Task: estimate the PW91 result for intermetallic CoIr (P4mm) (remark: doubtful: it includes the strain energy of another functional's geometry).
Answer: energy relative to the P4/nmm order with 17% unlike pairs -1.300 meV/atom